Relaxed structures from a DFT study of Ge on Ga's site at the Ga core of the Lomer edge dislocation in GaAs (F-43m)

They can include metastable forms and reference structures, such as a clean host or a free molecule. Learned potentials proposed many of the starting structures, and made any amorphous part.

The defect in the dipole's cell (As280Ga279Ge, charge -1), relaxed in r2SCAN:
560
Lattice="19.9079 -20.1493 -2.0116 19.9108 20.1493 1.9971 0 0 16.0337" pbc="T T T"
Ga 19.948 -17.998 -0.01
As 22.045 -16.563 -0.011
As 18.085 -16.489 -0.007
Ga 24.438 -12.288 -0.011
Ga 20.454 -12.24 -0.007
Ga 16.55 -12.144 -0.007
Ga 12.632 -11.986 -0.005
As 26.512 -10.894 -0.012
As 18.536 -10.753 -0.007
As 22.464 -10.806 -0.008
As 10.614 -10.68 -0.003
As 14.638 -10.681 -0.004
Ga 8.603 -6.682 -0.017
Ga 12.626 -6.682 -0.018
Ga 16.517 -6.569 -0.005
Ga 20.384 -6.474 -0.008
Ga 24.397 -6.465 -0.01
Ga 28.487 -6.393 -0.011
Ga 32.562 -6.393 -0.012
As 10.614 -5.372 -0.001
As 6.712 -5.223 0.004
As 14.518 -5.225 0.003
As 18.364 -5.035 -0.006
As 22.329 -5.024 -0.009
As 26.371 -4.977 -0.008
As 34.677 -4.976 -0.015
As 30.525 -4.876 -0.011
Ga 9.4 -1.227 0.016
Ga 11.831 -1.229 0.017
Ga 5.545 -0.817 0.002
Ga 15.686 -0.817 -0.001
Ga 1.534 -0.735 0
Ga 19.697 -0.736 -0.007
Ga 23.737 -0.695 -0.006
Ga 37.314 -0.694 -0.017
Ga 27.793 -0.626 -0.011
Ga 33.255 -0.625 -0.012
As 19.55 -19.397 1.995
Ga 18.306 -15.082 1.998
Ga 22.261 -15.14 1.993
As 20.34 -13.659 1.997
As 24.349 -13.742 1.992
As 16.476 -13.518 1.998
Ga 18.54 -9.36 1.997
Ga 22.47 -9.361 1.996
Ga 26.508 -9.404 1.992
Ga 10.614 -9.336 1.997
Ga 14.628 -9.328 1.994
As 8.611 -8.008 1.996
As 12.617 -8.009 1.995
As 16.583 -7.933 2
As 20.478 -7.898 1.997
As 24.476 -7.927 1.995
As 28.507 -7.89 1.993
Ga 10.615 -4.003 2.016
Ga 6.83 -3.857 2.009
Ga 14.402 -3.859 2.007
Ga 18.174 -3.621 1.999
Ga 22.143 -3.591 1.995
Ga 26.238 -3.517 1.996
Ga 34.811 -3.515 1.989
Ga 30.525 -3.372 1.993
As 8.781 -2.509 2.005
As 12.45 -2.51 2.006
As 5.11 -2.209 2.004
As 16.12 -2.21 2.001
As 20.056 -2.141 1.997
As 24.067 -2.115 1.998
As 36.982 -2.114 1.988
As 28.222 -2.01 1.993
As 32.825 -2.011 1.992
Ga 8.191 1.911 2.002
Ga 13.04 1.911 2.001
Ga 4.056 2.104 2.004
Ga 17.175 2.104 1.997
Ga 21.191 2.151 1.998
Ga 25.103 2.218 1.994
Ga 35.945 2.216 1.991
Ga 28.784 2.673 1.996
Ga 32.257 2.669 1.99
As 10.615 3.104 1.999
As 6.247 3.465 1.999
As 14.984 3.464 1.996
As 19.094 3.586 1.999
As 23.051 3.662 1.995
As 26.762 3.933 1.996
As 34.281 3.928 1.99
As 30.522 4.27 1.993
Ga 8.603 7.717 2.001
Ga 12.629 7.717 2
Ga 16.702 7.861 2
Ga 20.684 7.911 1.996
Ga 24.587 8.009 1.997
Ga 28.506 8.164 1.993
As 10.616 9.237 2
As 14.628 9.255 2.001
As 18.674 9.344 1.997
As 22.601 9.4 1.997
As 26.5 9.47 1.996
Ga 24.624 13.582 1.996
Ga 16.744 13.686 1.998
Ga 20.756 13.677 1.997
As 18.811 15.127 1.998
As 22.776 15.116 1.996
Ga 19.947 -17.997 3.999
As 22.044 -16.562 3.998
As 18.084 -16.488 4.003
Ga 24.438 -12.29 3.997
Ga 20.453 -12.24 4.001
Ga 16.546 -12.138 3.999
Ga 12.63 -11.981 4.002
As 26.512 -10.895 3.996
As 18.535 -10.752 4.001
As 22.465 -10.807 4
As 10.614 -10.672 4.003
As 14.634 -10.673 4
Ga 8.625 -6.671 4.006
Ga 12.604 -6.671 4.004
Ga 16.51 -6.562 4.003
Ga 20.383 -6.473 4.001
Ga 24.397 -6.465 3.999
Ga 28.487 -6.393 3.997
Ga 32.562 -6.393 3.996
As 10.614 -5.366 4
As 6.72 -5.222 4.007
As 14.51 -5.224 4.006
As 18.365 -5.035 4.002
As 22.33 -5.024 3.999
As 26.372 -4.977 4.001
As 34.677 -4.976 3.993
As 30.525 -4.875 3.997
Ga 9.398 -1.227 4.01
Ga 11.833 -1.229 4.011
Ga 5.545 -0.816 4.008
Ga 15.685 -0.815 4.005
Ga 1.532 -0.735 4.009
Ga 19.699 -0.735 4.001
Ga 23.739 -0.694 4.002
Ga 37.313 -0.693 3.992
Ga 27.794 -0.626 3.997
Ga 33.253 -0.625 3.997
As 7.746 0.532 4.006
As 13.484 0.531 4.005
As 3.675 0.702 4.008
As 17.556 0.702 4.001
As 21.59 0.752 4.003
As 25.61 0.843 3.998
As 35.44 0.842 3.996
As 29.276 1.337 4
As 31.767 1.334 3.994
Ga 10.616 4.634 4.005
Ga 6.408 4.91 4.004
Ga 14.823 4.91 4.001
Ga 18.879 5.009 4.003
Ga 22.831 5.07 4
Ga 26.673 5.303 4
Ga 34.373 5.299 3.994
Ga 30.524 5.568 3.997
As 8.584 6.21 4.004
As 12.647 6.21 4.003
As 16.79 6.406 4.003
As 20.797 6.492 4
As 24.659 6.635 4.001
As 28.514 6.834 3.999
As 32.534 6.833 3.997
Ga 10.616 10.744 4.004
Ga 14.633 10.745 4.005
Ga 18.669 10.79 4.001
Ga 22.599 10.792 4.001
Ga 26.511 10.822 3.994
As 16.663 12.224 4.002
As 24.557 12.218 4.001
As 12.633 12.259 4.004
As 20.66 12.253 4.001
Ga 22.967 16.528 4.001
Ga 18.998 16.559 4.003
As 21.085 18.009 4.001
As 19.55 -19.397 6.003
Ga 18.304 -15.078 6.006
Ga 22.26 -15.14 6.002
As 20.339 -13.658 6.006
As 24.349 -13.742 6.003
As 16.474 -13.513 6.005
Ga 18.539 -9.358 6.005
Ga 22.47 -9.361 6.004
Ga 26.508 -9.404 6
Ga 10.614 -9.331 6.008
Ga 14.63 -9.331 6.007
As 8.605 -8.014 6.008
As 12.624 -8.015 6.007
As 16.582 -7.932 6.006
As 20.479 -7.898 6.005
As 24.476 -7.927 6.003
As 28.507 -7.89 6.001
Ga 10.615 -4.025 6.008
Ga 6.836 -3.856 6.009
Ga 14.396 -3.857 6.008
Ga 18.173 -3.62 6.006
Ga 22.143 -3.591 6.003
Ga 26.238 -3.517 6.005
Ga 34.811 -3.515 5.997
Ga 30.525 -3.372 6.001
As 8.789 -2.513 6.007
As 12.442 -2.515 6.008
As 5.112 -2.21 6.01
As 16.118 -2.211 6.007
As 20.056 -2.141 6.005
As 24.067 -2.115 6.006
As 36.982 -2.114 5.996
As 28.222 -2.01 6.001
As 32.825 -2.011 6.001
Ga 8.186 1.917 6.009
Ga 13.045 1.917 6.008
Ga 4.054 2.105 6.012
Ga 17.177 2.105 6.005
Ga 21.193 2.152 6.007
Ga 25.104 2.218 6.003
Ga 35.944 2.217 6
Ga 28.785 2.674 6.005
Ga 32.256 2.67 5.998
As 10.615 3.105 6.008
As 6.243 3.469 6.01
As 14.988 3.468 6.007
As 19.096 3.587 6.008
As 23.053 3.663 6.004
As 26.763 3.935 6.005
As 34.28 3.929 5.999
As 30.522 4.271 6.001
Ga 8.603 7.716 6.008
Ga 12.629 7.716 6.008
Ga 16.701 7.859 6.008
Ga 20.685 7.912 6.004
Ga 24.591 8.014 6.003
Ga 28.508 8.169 6.001
As 10.616 9.236 6.008
As 14.628 9.255 6.009
As 18.673 9.343 6.005
As 22.602 9.4 6.005
As 26.504 9.478 6
Ga 24.631 13.589 6.004
Ga 16.744 13.686 6.007
Ga 20.757 13.678 6.005
As 18.81 15.126 6.007
As 22.775 15.115 6.004
Ga 19.948 -17.997 8.006
As 22.045 -16.562 8.006
As 18.085 -16.488 8.009
Ga 24.437 -12.287 8.006
Ga 20.453 -12.239 8.009
Ga 16.546 -12.138 8.011
Ga 12.63 -11.981 8.012
As 26.511 -10.894 8.005
As 18.535 -10.752 8.009
As 22.464 -10.806 8.009
As 10.614 -10.672 8.013
As 14.634 -10.673 8.013
Ga 8.625 -6.671 8.011
Ga 12.604 -6.671 8.01
Ga 16.51 -6.562 8.01
Ga 20.383 -6.473 8.008
Ga 24.397 -6.465 8.007
Ga 28.487 -6.393 8.006
Ga 32.562 -6.393 8.004
As 10.614 -5.365 8.017
As 6.72 -5.222 8.01
As 14.51 -5.224 8.009
As 18.365 -5.036 8.009
As 22.33 -5.024 8.007
As 26.372 -4.977 8.009
As 34.677 -4.976 8.001
As 30.525 -4.876 8.005
Ga 9.398 -1.227 8.004
Ga 11.833 -1.229 8.004
Ga 5.545 -0.816 8.011
Ga 15.685 -0.815 8.008
Ga 1.533 -0.735 8.016
Ga 19.699 -0.735 8.008
Ga 23.739 -0.694 8.01
Ga 37.313 -0.694 8
Ga 27.794 -0.626 8.005
Ga 33.253 -0.626 8.005
As 7.747 0.532 8.011
As 13.484 0.531 8.01
As 3.675 0.702 8.016
As 17.556 0.702 8.009
As 21.59 0.751 8.011
As 25.61 0.843 8.007
As 35.44 0.841 8.004
As 29.276 1.337 8.008
As 31.767 1.334 8.002
Ga 10.616 4.634 8.011
Ga 6.408 4.91 8.015
Ga 14.823 4.91 8.012
Ga 18.879 5.01 8.012
Ga 22.833 5.073 8.008
Ga 26.674 5.306 8.008
Ga 34.372 5.301 8.003
Ga 30.524 5.571 8.005
As 8.584 6.21 8.014
As 12.647 6.21 8.013
As 16.79 6.406 8.014
As 20.798 6.493 8.009
As 24.662 6.64 8.009
As 28.515 6.838 8.006
As 32.533 6.837 8.005
Ga 10.616 10.744 8.012
Ga 14.633 10.745 8.013
Ga 18.669 10.79 8.009
Ga 22.6 10.794 8.009
Ga 26.509 10.819 8.007
As 16.663 12.224 8.011
As 24.557 12.219 8.007
As 12.633 12.259 8.012
As 20.659 12.253 8.009
Ga 22.968 16.53 8.008
Ga 18.998 16.559 8.011
As 21.085 18.009 8.009
As 19.551 -19.397 10.011
Ga 18.306 -15.081 10.014
Ga 22.261 -15.139 10.01
As 20.34 -13.658 10.014
As 24.348 -13.741 10.01
As 16.476 -13.518 10.012
Ga 18.54 -9.36 10.013
Ga 22.47 -9.36 10.013
Ga 26.507 -9.404 10.009
Ga 10.614 -9.335 10.019
Ga 14.628 -9.328 10.019
As 8.611 -8.008 10.021
As 12.617 -8.008 10.019
As 16.583 -7.933 10.013
As 20.478 -7.898 10.013
As 24.476 -7.927 10.012
As 28.507 -7.89 10.009
Ga 10.615 -4.003 10.001
Ga 6.83 -3.857 10.009
Ga 14.402 -3.859 10.008
Ga 18.175 -3.622 10.012
Ga 22.143 -3.592 10.011
Ga 26.238 -3.517 10.013
Ga 34.811 -3.515 10.006
Ga 30.525 -3.372 10.009
As 8.781 -2.508 10.008
As 12.45 -2.51 10.008
As 5.11 -2.21 10.016
As 16.12 -2.21 10.013
As 20.056 -2.141 10.013
As 24.067 -2.115 10.015
As 36.982 -2.114 10.004
As 28.222 -2.01 10.01
As 32.825 -2.011 10.009
Ga 8.191 1.911 10.015
Ga 13.04 1.91 10.014
Ga 4.056 2.104 10.019
Ga 17.176 2.104 10.013
Ga 21.192 2.151 10.015
Ga 25.104 2.218 10.011
Ga 35.944 2.216 10.008
Ga 28.784 2.674 10.013
Ga 32.257 2.67 10.006
As 10.615 3.104 10.017
As 6.246 3.465 10.021
As 14.984 3.464 10.018
As 19.094 3.586 10.017
As 23.052 3.662 10.011
As 26.763 3.934 10.012
As 34.281 3.929 10.006
As 30.522 4.271 10.008
Ga 8.603 7.717 10.016
Ga 12.629 7.717 10.016
Ga 16.702 7.862 10.016
Ga 20.685 7.912 10.013
Ga 24.591 8.014 10.014
Ga 28.508 8.169 10.011
As 10.616 9.237 10.017
As 14.628 9.255 10.018
As 18.674 9.345 10.013
As 22.603 9.401 10.013
As 26.504 9.478 10.014
Ga 24.631 13.589 10.01
Ga 16.744 13.686 10.015
Ga 20.757 13.677 10.013
As 18.81 15.126 10.015
As 22.775 15.115 10.011
Ga 19.948 -17.998 12.015
As 22.045 -16.562 12.014
As 18.086 -16.489 12.018
Ga 24.438 -12.287 12.014
Ga 20.454 -12.24 12.018
Ga 16.55 -12.144 12.017
Ga 12.632 -11.986 12.02
As 26.512 -10.894 12.013
As 18.536 -10.753 12.017
As 22.464 -10.806 12.017
As 10.614 -10.679 12.019
As 14.638 -10.681 12.017
Ga 8.603 -6.681 12.034
Ga 12.625 -6.681 12.033
Ga 16.517 -6.569 12.018
Ga 20.384 -6.474 12.018
Ga 24.397 -6.465 12.016
Ga 28.487 -6.393 12.014
Ga 32.562 -6.393 12.013
As 10.614 -5.37 12.018
As 6.712 -5.223 12.013
As 14.518 -5.225 12.012
As 18.364 -5.035 12.018
As 22.329 -5.024 12.016
As 26.371 -4.977 12.018
As 34.677 -4.976 12.01
As 30.525 -4.875 12.014
Ga 9.4 -1.227 11.997
Ga 11.831 -1.229 11.998
Ga 5.544 -0.817 12.017
Ga 15.686 -0.817 12.014
Ga 1.534 -0.735 12.024
Ga 19.697 -0.736 12.016
Ga 23.737 -0.695 12.019
Ga 37.314 -0.693 12.008
Ga 27.793 -0.626 12.014
Ga 33.255 -0.625 12.013
As 7.747 0.529 12.028
As 13.483 0.529 12.027
As 3.676 0.702 12.025
As 17.555 0.702 12.018
As 21.589 0.751 12.019
As 25.609 0.843 12.015
As 35.441 0.841 12.012
As 29.276 1.337 12.016
As 31.767 1.334 12.01
Ga 10.616 4.637 12.019
Ga 6.408 4.913 12.022
Ga 14.824 4.913 12.019
Ga 18.879 5.01 12.02
Ga 22.831 5.07 12.016
Ga 26.673 5.304 12.016
Ga 34.373 5.299 12.011
Ga 30.524 5.568 12.013
As 8.584 6.211 12.021
As 12.647 6.211 12.02
As 16.791 6.408 12.021
As 20.798 6.493 12.017
As 24.659 6.636 12.016
As 28.514 6.834 12.013
As 32.534 6.833 12.012
Ga 10.616 10.745 12.021
Ga 14.633 10.746 12.022
Ga 18.669 10.79 12.018
Ga 22.599 10.792 12.017
Ga 26.511 10.822 12.02
As 16.664 12.224 12.019
As 24.557 12.218 12.013
As 12.633 12.259 12.021
As 20.66 12.253 12.018
Ga 22.967 16.528 12.015
Ga 18.998 16.559 12.019
As 21.085 18.009 12.017
As 19.551 -19.397 14.019
Ga 18.306 -15.082 14.023
Ga 22.261 -15.14 14.019
As 20.34 -13.659 14.022
As 24.348 -13.741 14.018
As 16.476 -13.518 14.022
Ga 18.542 -9.361 14.022
Ga 22.471 -9.361 14.021
Ga 26.508 -9.404 14.017
Ga 10.614 -9.345 14.025
Ga 14.64 -9.342 14.023
As 8.601 -8.03 14.025
As 12.627 -8.031 14.024
As 16.585 -7.934 14.023
As 20.48 -7.898 14.022
As 24.476 -7.927 14.02
As 28.507 -7.89 14.018
Ge 10.615 -4.03 14.026
Ga 6.823 -3.887 14.025
Ga 14.409 -3.888 14.024
Ga 18.163 -3.624 14.023
Ga 22.137 -3.592 14.02
Ga 26.235 -3.517 14.021
Ga 34.814 -3.515 14.014
Ga 30.524 -3.372 14.018
As 8.788 -2.518 14.024
As 12.444 -2.52 14.024
As 5.131 -2.208 14.027
As 16.1 -2.208 14.024
As 20.045 -2.141 14.021
As 24.062 -2.116 14.023
As 36.987 -2.114 14.013
As 28.22 -2.01 14.018
As 32.827 -2.011 14.017
Ga 8.191 1.923 14.025
Ga 13.04 1.922 14.024
Ga 4.056 2.105 14.028
Ga 17.175 2.105 14.022
Ga 21.191 2.151 14.023
Ga 25.103 2.218 14.019
Ga 35.945 2.216 14.016
Ga 28.784 2.673 14.021
Ga 32.257 2.669 14.015
As 10.615 3.109 14.025
As 6.244 3.47 14.027
As 14.986 3.469 14.024
As 19.094 3.587 14.025
As 23.051 3.662 14.02
As 26.762 3.933 14.02
As 34.281 3.928 14.015
As 30.522 4.27 14.017
Ga 8.603 7.717 14.025
Ga 12.629 7.718 14.025
Ga 16.702 7.861 14.025
Ga 20.684 7.911 14.021
Ga 24.587 8.009 14.02
Ga 28.506 8.164 14.019
As 10.616 9.238 14.025
As 14.628 9.255 14.026
As 18.674 9.345 14.022
As 22.601 9.4 14.021
As 26.5 9.47 14.018
Ga 24.623 13.582 14.018
Ga 16.744 13.686 14.024
Ga 20.756 13.677 14.022
As 18.811 15.127 14.023
As 22.776 15.116 14.02
As 7.747 0.53 16.023
As 13.483 0.529 16.022
As 3.676 0.702 16.032
As 17.555 0.702 16.025
As 21.589 0.751 16.027
As 25.609 0.843 16.023
As 35.441 0.841 16.021
As 29.276 1.337 16.025
As 31.767 1.333 16.019
Ga 10.616 4.637 16.031
Ga 6.408 4.913 16.031
Ga 14.823 4.913 16.028
Ga 18.878 5.01 16.029
Ga 22.831 5.07 16.025
Ga 26.672 5.302 16.025
Ga 34.374 5.298 16.019
Ga 30.524 5.567 16.022
As 8.584 6.211 16.03
As 12.647 6.211 16.029
As 16.791 6.408 16.029
As 20.797 6.492 16.025
As 24.659 6.635 16.025
As 28.514 6.833 16.023
As 32.534 6.832 16.021
Ga 10.616 10.745 16.029
Ga 14.632 10.745 16.03
Ga 18.668 10.79 16.026
Ga 22.597 10.791 16.026
Ga 26.499 10.808 16.024
As 16.663 12.224 16.028
As 24.555 12.217 16.024
As 12.633 12.259 16.029
As 20.659 12.253 16.026
Ga 22.978 16.526 16.025
Ga 19.004 16.558 16.027
As 21.096 18.009 16.026
